DFT results

a free-standing (110) film of 6 cation layers cut from rock salt (Fm-3m) AlN, bare by r2SCAN+rVV10 (remark: not checked against measurements) => mean bond distance from surface N to its 4 nearest-neighbor cations 1.97 Å, average Bader charge of 4-fold coordinated surface N -2.27 e